## NbGdBa<sub>2</sub>O<sub>6</sub> double perovskite [I4/m], (100) surface plane, terminated by O over O and Ba<sub>2</sub>GdNbO<sub>2</sub>
r2SCAN results
perpendicular relaxation of the outermost oxygen atoms away from the slab's central plane: -0.36 Å

## Al8Si [I4/mmm], (110) surface, ending in 3 Al over Al2Si
r2SCAN results
perpendicular relaxation of the outermost aluminum atoms away from the slab's central plane: 0.06 Å

## Rb2LiGaF6 [R-3m], (01-12) surface, ending in Rb over F
r2SCAN results
perpendicular relaxation of the outermost rubidium atoms away from the slab's central plane: -0.20 Å

## BaZn2Sb2 [Pnma], (001) surface, ending in Sb over Zn
r2SCAN+rVV10 results
perpendicular relaxation of the outermost antimony atoms away from the slab's central plane: 0.12 Å

## tetragonal Cu<sub>2</sub>AgSbTe<sub>4</sub> [I-42m], (001) surface plane, terminated by half a plane of Cu over 2 Te
r2SCAN+rVV10 results
perpendicular relaxation of the outermost copper atoms away from the slab's central plane: -1.36 Å

## KCdGeAs2 [P-1], (100) surface plane, K termination above K and 2 As
r2SCAN+rVV10 results
perpendicular relaxation of the outermost potassium atoms away from the slab's central plane: -0.48 Å

## UCr5P3 [P2_1/m], (100) surface plane, Cr termination above P and Cr
r2SCAN results
perpendicular relaxation of the outermost chromium atoms away from the slab's central plane: 0.04 Å

## Sr2LaPtO6 [P21/c], (010) surface, ending in O over O and Sr
r2SCAN results
perpendicular relaxation of the outermost oxygen atoms away from the slab's central plane: -0.62 Å

## cubic In<sub>8</sub>Ca<sub>19</sub>N<sub>7</sub> [Fm-3m], (100) surface plane, terminated by In<sub>4</sub>N over 5 Ca
r2SCAN results
perpendicular relaxation of the outermost nitrogen atoms away from the slab's central plane: -0.07 Å
perpendicular relaxation of the outermost indium atoms away from the slab's central plane: -0.15 Å

## triclinic RhSrF<sub>6</sub> [P-1], (1-10) surface plane, terminated by F over F and F
r2SCAN results
perpendicular relaxation of the outermost fluorine atoms away from the slab's central plane: -0.01 Å

## orthorhombic Au<sub>2</sub>BaGeS<sub>4</sub> [C222<sub>1</sub>], (001) surface plane, terminated by half a plane of Ba over S
r2SCAN results
perpendicular relaxation of the outermost barium atoms away from the slab's central plane: -0.67 Å

## orthorhombic Ca2Si [Pnma], (001) surface, ending in Ca over Si
r2SCAN results
perpendicular relaxation of the outermost calcium atoms away from the slab's central plane: -0.18 Å